DFT results

| crystal | symmetry | system | theory | remark | result |
|---|---|---|---|---|---|
| a single W adatom on Au(111) under 1.5% of biaxial compression | - | - | RPBE | the same calculation in r2SCAN+rVV10 missed its lab check on metal adatoms; the adatom is metastable, as it's lower once it enters or rearranges the surface | atomic adsorption energy with respect to the isolated atom (negative means binding) -2.515 eV |
| VN | P-6m2, no. 187 | vacancy-mediated migration of Pt, substitutional on the N site, paired with V_N | RPBE on r2SCAN geometries | the same calculation in r2SCAN missed its lab check; may not be converged with the cell's size; an upper bound | Ea for diffusion at constant cv 2.26 eV |
| the reactant complex of the gas-phase ligand exchange TaH3Cl2 + AlH3 → TaH4Cl + AlH2Cl | - | singlet | PBE0-D3(BJ)//ωB97X-D3(BJ) | not checked against measurements | relative enthalpy ΔH at 298 K (isolated reactants taken as zero) -159.9 kJ/mol |
| ordered Hf0.5Zr0.5O2 | Pc, no. 7 | pair made of Ga substituting for Hf and Ti substituting for Hf, alloy with ordered site occupancies, energetically preferred defect structure taken separately for each charge | r2SCAN | the pair may not be bound; the supercell may bias an open shell's anisotropy; not checked against measurements | dΔE_f/dε for (001) in-plane biaxial strain (positive in tension), q = -3, εF = 0 at the VBM -57 meV/%; slope of defect formation energy vs. tensile strain, uniaxial stress along [100], charge -3, Fermi level at the valence band edge 28 meV/% |